Computed values

Q: What does DFT-r2SCAN give for tetragonal LaCuSb2O7Cl (space group P4/mmm, tetragonal)?
A: The spin polarisation near the Fermi level is -60.10 % and the maximum spin magnetic moment on a single atom is 0.696 μ_B.

Task: estimate the DFT-PBEsol result for rhombohedral CoPtFe5 (space group R3m, rhombohedral).
Answer: E_f 0.11 eV per atom

Task: estimate the DFT (LDA) result for LuCuP2Se6 (space group P-31c) (remark: doubtful: it includes the strain energy of another functional's geometry).
Answer: E_f -0.47 eV per atom

Task: estimate the PET-OMat-S (machine-learned potential) result for monoclinic Mn5Pt (space group C2/m, monoclinic).
Answer: E_f -0.11 eV per atom

Q: What does DFT-HSE06 give for KYNiCl6 (space group P312)?
A: The net magnetization is 0.22 Bohr magnetons per atom.

Q: What does DFT-PBEsol give for Cu2CdGeSeS3 (space group Cm) (Cm order with 50% unlike pairs)?
A: The computed band gap is 0.00 eV.

Task: estimate the DFT-PBEsol result for tetragonal NaAlSiSe4 (space group I-4, tetragonal).
Answer: lowest optical phonon frequency at Γ (imaginary shown as negative) 48.50 cm^-1

Q: What does PET-OMat-S (machine-learned potential) give for Al3Co4Ag (space group P3m1)?
A: The volume is 13.2 Å3/atom.